According to HSE06@PBE, the (11-20) surface of CuPt-ordered GaAlAs2 in R3m (6.0 Å film) has a computed smallest direct gap of 1.025 eV.
According to r2SCAN+rVV10, the (001) facet of cadmium oxide CdO in P42/mnm (3.6 Å thick) has a computed smallest direct gap of 1.631 eV. Experimentally, bulk CdO (rock salt, Fm-3m) has a smallest direct gap of 2.3 eV.